We ran r2SCAN+rVV10 on the reaction Hf(MeCp)2Me2 → Hf(MeCp)2Me* + Me* (Hf(MeCp)2Me2 = dimethylbis(methylcyclopentadienyl)hafnium) on clean (111) surface of platinum (cell footprint 1.07 nm²) (remark: not checked against measurements; its electronic state is in doubt) and found that its ΔE_rxn (separated reactants → adsorbed products) is -3.32 eV.

When the reaction [C6H5S]* + Ru(EtCp)2 → EtCp* + [C6H5S]Ru(EtCp) (Ru(EtCp)2 = bis(ethylcyclopentadienyl)ruthenium) at a full inhibitor layer of benzenethiol (bound by PhSH → C6H5S* + ½ H2; 2.8 per nm²), less one molecule per cell, on clean (100)-oriented TiN surface (cell footprint 1.78 nm²) is calculated with rev-vdW-DF2//r2SCAN+rVV10 (remark: not checked against measurements), the energy of the separated products relative to the separated reactants is 2.84 eV.

We ran RPBE//rev-vdW-DF2 on dissociation of adsorbed SiBrI2 into SiI2* and Br* on Si-terminated t-MoSi2(112) (tetragonal) (remark: not checked against measurements; a pose with a barely broken bond is lower) and found that its ΔE_rxn (species adsorbed separately) is -0.34 eV.

We ran RPBE//r2SCAN+rVV10 on the reaction H* + H* → H2(g) (recombinative desorption) with one atom from each of two neighbouring top atoms that aren't dimerised (SiH-H and GeH-H) on H-terminated Si(001)-(2×1) (cell cross-section 2.36 nm² parallel to the surface) (remark: not checked against measurements) and found that its net reaction energy to the desorbed, separated products is -0.23 eV, its reaction energy ΔE before by-product desorption, products adsorbed is -0.20 eV and its product desorption energy is -0.03 eV.

We ran rev-vdW-DF2 on the reaction Ta(N(CH3)2)3(NH3)* → Ta(N(CH3)2)2(NH3)* + N(CH3)2* on N-terminated ε-TaN(10-11) (remark: this method puts whole depositions too far uphill) and found that its ΔE_rxn (species adsorbed separately) is -1.01 eV.

When the reaction CH2NH* → CH2N* + H* on Si-terminated CoSi2(111) is calculated with optB88-vdW//rev-vdW-DF2 (remark: not checked against measurements), the ΔE_rxn (species adsorbed separately) is 0.15 eV.

We ran r2SCAN+rVV10//rev-vdW-DF2 on the elementary step Al(CH3)* + * → Al* + CH3* on Al3Sc(111) (Al/Sc termination) (remark: this method puts whole depositions too far uphill) and found that its ΔE_rxn (species adsorbed separately) is 0.29 eV.

We ran r2SCAN+rVV10//rev-vdW-DF2 on CH3CHNHCH3* dissociation to CH3CNHCH3* + H* on the NiSi(111) surface exposing both Ni and Si (remark: not checked against measurements) and found that its ΔE_rxn (species adsorbed separately) is -0.25 eV.